Calculated properties

Crystal  Symmetry  System  Method  Remark  Result
hexagonal TiB₂  P6/mmm, No. 191  Pt-for-B substitution (Pt_B)  DFT (r2SCAN)  not checked against measurements; may not be converged with the cell's size  solution energy of Pt relative to bulk Pt and bulk B 5.49 eV
wurtzite GaN  -  Sc-N pair (Sc_Ga–Nᵢ), spin-polarized, total moment 1 μB at charge state 0 and 0 μB at charge state -1  hybrid DFT (HSE06)  such energies were too low in their lab check  vertical electron photoionization energy of the defect in charge state -1 1.78 eV; vertical luminescence energy for valence-band hole capture, initial defect charge -1 1.43 eV